Simulation summary

Within HSE06 (partly with r2SCAN force constants) + T-matrix and Boltzmann transport, the point defect Cd_Si in 3C-SiC (charge state +1, 3 unpaired electrons, free-carrier scattering neglected) (remark: the same calculation in r2SCAN missed its lab check on dopants that give free carriers; the defect's scattering is probably a little low; leaves out scattering by the defect's spin or reorientation; may not be converged in the phonon mesh; rough, as it's largely extrapolated to long waves; from a small supercell, whose images affect the defect strongly) is found to have a lattice thermal conductivity (LTC) with 1 × 10^21 defects/cm^3 at T = 300 K of 61.1 W m⁻¹ K⁻¹.